HSE06 run on Ag3Zn3Au2La4 (Fmm2) (remark: doubtful: the cell and its end members may not have kept one structure) finished: energy of mixing ΔE_mix (reference states: La2AuAg3 and La2AuZn3, both in space group Pmm2) = -14.93 meV atom⁻¹